Calculated properties

Within GGA-PBEsol, perovskite SrTiO3 with 7 Zr for Ti in 8 formula units (one quasi-random cell, stress-free, space group P-1, pseudocubic axes a ≤ b ≤ c, single domain at 0 K and fixed strain) (remark: the same calculation in r2SCAN+rVV10 missed its lab check; omits the quantum motion that keeps real SrTiO3 non-polar) is found to have a lowest principal static permittivity of 66.8, a middle principal static permittivity of 74.0 and a highest principal static permittivity of 105.
Within r2SCAN+rVV10//rev-vdW-DF2, the reaction Rh(cod)Cp(g) + 69/4 O2(g) → Rh(s) + 13 CO2(g) + 17/2 H2O(g) (cod: 1,5-cyclooctadiene) (remark: this method missed its lab check, putting depositions too far uphill) is found to have an electronic reaction energy of -71.09 eV, a reaction free energy with each gas at 1 bar (200 °C) of -72.77 eV, a reaction free energy with each gas at 1 bar (300 °C) of -73.21 eV and a reaction free energy with each gas at 1 bar (400 °C) of -73.66 eV.
Within r2SCAN meta-GGA, N on Si's site in diamond cubic Si [Fd-3m] (charge -1, N relaxed off the site) is found to have a displacement of N from the lattice site of 0.79 Å.
The Cr_{Ta} defect in rock-salt tantalum carbide [Fm-3m, cubic] was studied in GGA-PBEsol (remark: not checked against measurements), where its isotropic principal value of the elastic dipole (positive if it expands the crystal) equals -7.5 eV.
the reaction SiBr2* → SiBr* + Br* on Si/Ti-terminated C54-TiSi2(131) (axes a < b < c) was studied in harmonic transition-state theory on optB88-vdW//rev-vdW-DF2 (remark: the same calculation in rev-vdW-DF2 missed its lab check on barriers; a lower minimum than the products' lies just after the saddle; no saddle, as the path falls straight to the products; a reactant or product has no intact minimum), where its log10 of the backward rate constant in s⁻¹ (300 °C, per site at unit coverages) equals 13.0.
Within r2SCAN+rVV10, a stack of two identically oriented WSe2 monolayers gliding from the AbA BcB to the AbA CaC arrangement (stacking written from the bottom layer up, anion sites capitalized) (remark: this method missed its lab check) is found to have a width of a shear domain wall (Frenkel-Kontorova model) of 4.45 nm.
An O atom (neighbours Ga at 1.86 Å (which has 4 O), Zn at 1.92 Å (4 O), In at 2.15 Å (5 O), Zn at 2.38 Å (5 O)) in InGaZnO4 in the amorphous phase (pristine structure from quench run 7, 1 eV line broadening, absolute energy scale set by the measured peak of ZnO) was studied in r2SCAN with a full core hole (remark: not checked against measurements; a learned potential made the glass), where its peak cross-section of the O K-edge absorption (1st of 3 peaks) equals 1.08 Mb, its peak cross-section of the O K-edge absorption (2nd of 3 peaks) equals 1.04 Mb and its peak cross-section of the O K-edge absorption (3rd of 3 peaks) equals 0.46 Mb.
Within ωB97M-V//ωB97X-D3(BJ), the gas-phase dissociation c-C4F6⁻ → C4F5 (SMILES F[C]1C(F)=C(F)C1(F)F) + F⁻ (parent molecule: hexafluorocyclobutene) (remark: not checked against measurements) is found to have a dissociation energy at 0 K of 2.28 eV.
Within optB88-vdW//rev-vdW-DF2, Ir(C2H4)2Cp adsorbed on Si-terminated IrSi(011) (axes b < a < c) (remark: the same calculation in rev-vdW-DF2 missed its lab check on binding energies; an adsorbed state has a lower form, perhaps behind a barrier) is found to have a harmonic free energy of adsorption at 10 Pa (200 °C) of 0.27 eV, a harmonic free energy of adsorption at 10 Pa (300 °C) of 0.56 eV and a harmonic free energy of adsorption at 10 Pa (400 °C) of 0.84 eV.
The Ta_{Zn} defect in wurtzite zinc oxide (+3 charge state, 1 × 10²⁰ defects per cm³, excluding phonon scattering by free carriers) was studied in r2SCAN + T-matrix and Boltzmann transport (remark: this method missed its lab check on dopants that give free carriers; the defect's scattering is probably a little low; the longest shear waves are probably too slow), where its mean phonon-defect scattering rate (0.5 THz) equals 2.0 ns⁻¹ and its mean phonon-defect scattering rate (1 THz) equals 61 ns⁻¹.
Within r2SCAN meta-GGA, a Zn atom (bonded to 4 O; 3.65 Å from the defect) at an O vacancy (charge +2; the missing O was bonded to 3 In and 1 Zn; nearest metals Zn at 1.7 Å, In at 2.6 Å, In at 2.7 Å, In at 2.8 Å and Zn at 3.2 Å) in a-In-Zn-O (cation ratio In:Zn = 1:3) (remark: not checked against measurements; a learned potential made the glass; includes a lasting rearrangement of the glass; without the cell's charged background, about 0.2 eV higher per unit of positive charge; with the core hole its sign may differ) is found to have an initial-state Zn 1s binding-energy shift (relative to its element's mean in the defect-free film) of -0.53 eV and an initial-state Zn 1s binding-energy shift (relative to the same atom without the defect) of -0.03 eV.
Within LC-ωPBE-D3(BJ)/SMD//B3LYP-D4 with no outer waters and a literature proton hydration energy, the aqueous equilibrium C2H10N2²⁺ ⇌ C2H9N2⁺ + H⁺ (ligand, in any protonation state: ethylenediamine) (remark: the same calculation in ωB97M-V/SMD missed its lab check; the method's mean absolute error on like measurements is 3.8 log units) is found to have a pKa at 25 °C of 6.0.
Within ωB97M-V//ωB97X-D3(BJ), the product complex for the gas-phase ligand-exchange reaction RhCl3 + AlH(CH3)2 → RhHCl2 + Al(CH3)2Cl (S = 0) (remark: not checked against measurements; a ground state's spin is unsure) is found to have an enthalpy at 298 K relative to the separated reactants of -413.5 kJ/mol.
Within HSE06 ΔSCF on r2SCAN+rVV10 geometries, an O atom (in C3H11HfO3Si; bonded to Si and Hf) of the adsorbed product of the step Hf-O-H* + SiMe3(NMe2) → Hf-O-SiMe3* + HNMe2 (earlier: HfCl4 binds at O-H and loses Cl as HCl, then H2O replaces the grafted group's Cl with OH, releasing HCl (three times)) on hydroxylated α-cristobalite SiO2(101) (single silanols, 4.9 OH/nm²) (surface concentration Γ = 0.61 nm⁻²) (remark: not checked against measurements; the product may have lower forms) is found to have a core-level O 1s binding-energy shift (relative to O bonded to 2 H in gaseous H2O) of -3.38 eV.
Within rev-vdW-DF2, SiF2I2 on Si-terminated NiSi2(111) (remark: this method missed its lab check on binding energies) is found to have a harmonic free energy of adsorption at 10 Pa (200 °C) of 0.83 eV, a harmonic free energy of adsorption at 10 Pa (300 °C) of 1.09 eV and a harmonic free energy of adsorption at 10 Pa (400 °C) of 1.35 eV.
the dissociation of adsorbed CH2CCC into adsorbed CHCCC and H on Ru(0001) was studied in harmonic transition-state theory on optB88-vdW//rev-vdW-DF2 (remark: the same calculation in rev-vdW-DF2 missed its lab check on barriers), where its log10 of the forward rate constant in s⁻¹ (200 °C) equals 7.1, its log10 of the forward rate constant in s⁻¹ (300 °C) equals 8.2, its log10 of the forward rate constant in s⁻¹ (400 °C) equals 9.0 and its log10 of the backward rate constant in s⁻¹ (300 °C, per site at unit coverages) equals 6.7.
The reaction [CH3O]* + Ru(dmbd)(CO)3 → [CH3O]Ru(dmbd)(CO)2* + CO (Ru(dmbd)(CO)3 = tricarbonyl(2,3-dimethylbutadiene)ruthenium) at a full inhibitor layer of trimethoxy(propyl)silane (bound by Si(nPr)(OMe)3 → SiC5H13O2* + CH3O*; 1.7 per nm²) on clean TiN(100) (1.78 nm² surface unit cell) was studied in rev-vdW-DF2//r2SCAN+rVV10 (remark: not checked against measurements; its electronic state is in doubt), where its activation barrier (from the adsorbed state) equals 2.62 eV.
Within r2SCAN+rVV10, pseudomorphic Zn/TiN(100) with a clean substrate surface (remark: this method missed its lab check on wetting) is found to have an energy per atom to add monolayer 1 from the unstrained bulk metal (negative if it wets) of 0.53 eV, an energy per atom to add monolayer 2 from the unstrained bulk metal of 0.05 eV, an energy per atom to add monolayer 3 from the unstrained bulk metal of 0.07 eV, a change in surface energy from the first monolayer, against the bulk metal of 0.96 J/m² and a binding energy per atom of the first monolayer against free atoms (positive if bound) of 1.15 eV.
An O vacancy holding one H (charge 0; as H on metal; the missing O was bonded to 3 Ga; nearest metals Ga at 2.2 Å, Ga at 2.4 Å, Ga at 2.6 Å, Ga at 3.1 Å and Ga at 3.3 Å) in Ga2O3 in the amorphous phase was studied in LAK on r2SCAN geometries (remark: not checked against measurements; a learned potential made the glass; this form is never the stable one in HSE06), where its standard deviation of the whole ESR pattern from In, Ga and H hyperfine splittings equals 184.0 mT, its standard deviation of the whole ESR pattern from In, Ga and H hyperfine splittings (without the nucleus that adds most) equals 2.4 mT and its participation ratio of the spin (as a share of a cell of about 180 atoms) equals 0.016.
the WO2Cl + HCl abstraction channel of the gas-phase H + WO2Cl2 reaction was studied in r2SCAN-D4//ωB97X-D3(BJ) (remark: the same calculation in ωB97M-V missed its lab check on activation energies; the saddle lies below the separated products; strong spin-orbit coupling is left out), where its activation enthalpy at 298 K (from separated reactants, doublet path) equals 10.1 kJ/mol.
the gas-phase dissociative electron attachment e⁻ + SbMe2(SMe) → SbMe2⁻ + SMe was studied in PBE0-D3(BJ)//ωB97X-D3(BJ) (remark: not checked against measurements), where its thermochemical threshold energy at 0 K equals 1.74 eV.
Within ωB97M-V//ωB97X-D3(BJ), gaseous CCl3I (name: trichloroiodomethane) is found to have a C 2p share of the extra electron's orbital in the relaxed anion of 32 %, a I 5p share of the extra electron's orbital in the relaxed anion of 24 %, a Cl 3p share of the extra electron's orbital in the relaxed anion of 23 %, a C 2s share of the extra electron's orbital in the relaxed anion of 14 %, a share of the extra electron's orbital in the relaxed anion that lies outside the free atoms' occupied shells of 6 % and a root-mean-square radius of the extra electron's orbital in the relaxed anion of 2.1 Å.
an isolated He⁰–Nb⁰ atom pair (lowest electronic state found, unrestricted calculation) was studied in scalar-relativistic r2SCAN, where its net number of unpaired spins (0.7 Å apart) equals 5, its net number of unpaired spins (0.8 Å apart) equals 5, its net number of unpaired spins (0.9 Å apart) equals 5, its net number of unpaired spins (1 Å apart) equals 5, its net number of unpaired spins (1.1 Å apart) equals 5 and its net number of unpaired spins (1.2 Å apart) equals 5.
Within ωB97X-D3(BJ), gaseous CoCl2(C2H4) (name: dichloro(ethylene)cobalt) is found to have a Co-Cl distance (center to ligand) of 2.144 Å, a Co-C distance (center to ligand) of 2.395 Å, a smallest C2H4-Co-Cl angle of 103 degrees, a largest C2H4-Co-Cl angle of 104 degrees and a Cl-Co-Cl angle of 153 degrees.